Simulation summary

* Nb2Fe2Hg2O9 in P-3c1: PBE+U magnetic moment per atom 0.00 μB/atom
* B2 AlRu: PET-MAD-S 1.6 (machine-learned potential) (remark: without LO-TO splitting) ω_max(Γ) 320 cm⁻¹